HSE06 hybrid DFT gives interstitial C near the interfaces of SiO2 on 4H-SiC(0001) and (000-1) (1.0 Å into the amorphous SiO2 from interface 1, the Si face, (0001), of 4H-SiC against SiO2, bonded to 1 H + 1 O + 1 Si at charge +2, bonded to 1 O + 3 Si at charge -2) (remark: one site in one model; the defect moves or rebonds away from this site; this method missed its lab check) a transition level above valence band of 4H-SiC (+2/0) of 0.24 eV, a transition level below conduction band of 4H-SiC (+2/0) of 2.89 eV, a transition level above valence band of amorphous SiO2 (+2/0) of 2.47 eV and a transition level below conduction band of amorphous SiO2 (+2/0) of 5.01 eV.